Computed values

Formula, Symmetry, Case, Theory, Remark, Result
KLi2S4Sb, No. 121, shear strain of +4.5% between the [110] and [001] directions, DFT-r2SCAN, -, E_strained − E_unstrained 2.457 meV/atom; shear component of the stress tensor 0.725 GPa
Cr5S4, No. 87, -, DFT-r2SCAN, not the ground state; doubtful, lowest optical-branch frequency at the BZ center (negative for an imaginary mode) 95.33 cm^-1
Ca2Ni, No. 140, -, DFT-PBEsol, -, lowest optical-branch frequency at the BZ center (negative for an imaginary mode) -94.58 cm^-1
PNO, I212121, +1.6% uniaxial strain along [100], r2SCAN+D4, -, lowest optical-branch frequency at the BZ center (negative for an imaginary mode) 230.3 cm^-1; mean electronic dielectric constant ε∞ 3.048; polarization-averaged long-wavelength refractive index 1.746
SiTa, No. 62, uniaxial [001] strain of -0.5%, DFT-PBEsol, -, lowest optical-branch frequency at the BZ center (negative for an imaginary mode) 101.3 cm^-1
Sr2LaNbO6, C2/m, -, MACE-MPA-0+D3(BJ) (machine-learned potential), without LO-TO splitting, highest optical phonon frequency at Γ 730 cm^-1
IrPtScSn, No. 119, -, r2SCAN+rVV10, -, calculated band gap 0.0 eV
FeGe3Ni4, No. 123, -, rev-vdW-DF2, doubtful: it includes the strain energy of another functional's geometry, enthalpy of formation -0.1 eV/atom
Au2Pt, No. 63, -, DFT-HSE06, doubtful: it includes the strain energy of another functional's geometry, enthalpy of formation 0.0 eV/atom
Mg2Sn2Sr, No. 139, -, rev-vdW-DF2, -, enthalpy of formation -0.4 eV/atom
BaO8Si2Sr2Zn, No. 164, -, HSE06+BSE, -, 589 nm refractive index with excitonic contributions included 1.851
AuInSn, No. 216, -, WC, -, enthalpy of formation -0.2 eV/atom
BrI7O2W2, No. 1, -, HISS+SOC, -, calculated band gap 0.2 eV
lutetium monosilicide, No. 63, -, DFT-r2SCAN, -, N(E) within ~0.2 eV of EF 0.416 states/eV per atom; average vF 5.410 10⁵ m/s; isotropically averaged Drude plasma energy 4.255 eV; ρ0λ averaged over transport directions 16.03 10⁻¹⁶ Ω m²
SnGeS4, I-4, -, MVS, -, me* 0.51 m_0
LaMgPt2Sc2, No. 12, -, MACE-MPA-0 (machine-learned potential), -, volume per atom 22 A^3/atom
IrRhSn4, No. 123, -, PET-OMat-S (machine-learned potential), -, bulk modulus K 103 GPa
C3Hf2NTa2, No. 47, -, DFT-HSE06, -, volume per atom 12 A^3/atom
niobium diselenide, No. 166, -, DFT (LDA), -, N(E) within ~0.4 eV of EF 0.525 states/eV per atom
BaCaMg, No. 107, at the lattice parameters of BaCaZn, HISS+SOC, -, N(E) within ~0.2 eV of EF 0.953 states/eV per atom; average vF 3.212 10⁵ m/s
P3Y2Zr, No. 139, -, PET-OMAD-S (machine-learned potential), -, elastic stiffness constant C44 39.16 GPa; Hill-averaged Poisson ratio 0.237; polycrystalline longitudinal elastic wave velocity vl 6.008 km s⁻¹; transverse elastic wave velocity in the polycrystal 3.526 km s⁻¹; Debye temperature (elastic) 426.0 K
Ga3Al2N2As3, R3m, -, DFT-HSE06, -, calculated band gap 0.0 eV
BaO3Pd, No. 12, -, DFT-PBEsol, -, lowest optical-branch frequency at the BZ center (negative for an imaginary mode) 53.89 cm^-1
Zn2STe, P3m1, "+2.4% biaxial strain in the (11-20) plane, other dimensions held", PET-OMat-S (machine-learned potential), -, E_strained − E_unstrained 10.26 meV/atom; half-trace of the in-plane stress tensor (compression negative) 2.626 GPa